Formula; Symmetry; System; Functional; Remark; Result
alpha-quartz SiO2; P3221; Al on Si's site next to As on Si's site, charge -1, spin 1/2, about C1 symmetry, nucleus: O with 1 Si at 1.61 Å and 1 As at 1.75 Å, 1.75 Å from the atom with the most spin; HSE; this charge is never the stable one; "¹⁷O hyperfine coupling (Axx + Ayy + Azz)/3 -29.7 MHz; ¹⁷O axial hyperfine parameter b with A∥ = a + 2b -7.43 MHz; eQV_zz/h at the ¹⁷O nucleus -7.56 MHz; electric field gradient asymmetry parameter 0.36; spin density integrated over the atom's Voronoi cell 0.041 electrons; integrated s spin density inside the atomic PAW sphere 0.003 electrons"
monoclinic HfO2; P21/c; interstitial W, charge -1, spin 1/2, about C1 symmetry, nucleus: O with 3 Hf at 2.13 to 2.21 Å and 1 W at 2.14 Å, 2.14 Å from the atom with the most spin; PBEsol on HSE06 geometries; -; "¹⁷O hyperfine coupling (Axx + Ayy + Azz)/3 0.43 MHz; ¹⁷O axial hyperfine parameter b with A∥ = a + 2b -3.86 MHz; spin density integrated over the atom's Voronoi cell 0.038 electrons"